DFT results

the gas-phase dissociative electron attachment e⁻ + Te(NHMe)(NEtMe) → Te(NEtMe)⁻ + NHMe was studied in PBE0-D3(BJ)//ωB97X-D3(BJ) (remark: not checked against measurements), where its thermochemical reaction threshold ΔE(0 K) equals 0.32 eV. Within r2SCAN+rVV10, the band of the Si-H stretch of SiH bonded to two Ge and Si (one mode per cell) at the reacting site after the step PH3(g) → PH2* + H* (at the two atoms of one dimer (bare Si and bare Si)) on clean Si0.25Ge0.75(001)-2×1 (2.5 nm² per periodic cell) (remark: the product may have lower forms) is found to have a harmonic frequency ω of 2161 1/cm, a 0→1 transition wavenumber (Morse oscillator estimate) of 2081 1/cm and a harmonic frequency of the deuterated isotopologue (D replacing H) of 1555 1/cm.